DFT results

AlN (P63mc), interstitial Na at the threading screw (c-type) dislocation, Burgers vector [0001], line along [0001], lowest core structure found, one defect per 10.0 Å of line by r2SCAN (remark: this method missed its lab check in Si; the core shifts or is rebuilt, so it depends on the defects' spacing) -> binding energy to the dislocation (positive if they attract, Fermi level 1.18 eV above the valence band) 3.72 eV, binding energy to the dislocation (positive if they attract, Fermi level 3.33 eV above the valence band) 6.06 eV
cubic SiC (F-43m, cubic), P_Si at the Si core of the Lomer edge dislocation, Burgers vector 1/2⟨110⟩, line along ⟨110⟩, glide plane (001), core structure: 5/7 ring, one defect per 12.3 Å of line by HSE06 on r2SCAN geometries (remark: the same calculation in r2SCAN missed its lab check in Si; the crystal between the cell's cores is strongly sheared) -> binding energy to the dislocation (positive if they attract, charge +1) 0.80 eV
cubic GaP (F-43m, cubic), carbon replacing phosphorus at the gallium core of the Lomer edge dislocation, Burgers vector 1/2⟨110⟩, line along ⟨110⟩, glide plane (001), core structure: 5/7 ring, one defect per 15.4 Å of line by r2SCAN (remark: this method missed its lab check in Si; includes the potential of a charged line, which depends on the cell; the crystal between the cell's cores is strongly sheared) -> binding energy to the dislocation (positive if they attract, Fermi level 0.34 eV above the valence band) 0.65 eV, binding energy to the dislocation (positive if they attract, Fermi level 1.14 eV above the valence band) 0.23 eV
hexagonal GaN (P63mc, hexagonal), cobalt on the gallium sublattice at a threading edge dislocation with b = 1/3⟨11-20⟩, Burgers vector 1/3⟨11-20⟩, line along [0001], glide plane (1-100), core structure: 8 ring, one defect per 10.4 Å of line by HSE06 on r2SCAN geometries (remark: the same calculation in r2SCAN missed its lab check in Si; the clean core has a lower form, which was corrected for) -> binding energy to the dislocation (positive if they attract, Fermi level 0.65 eV above the valence band) 0.92 eV, binding energy to the dislocation (positive if they attract, Fermi level 2.84 eV above the valence band) 0.89 eV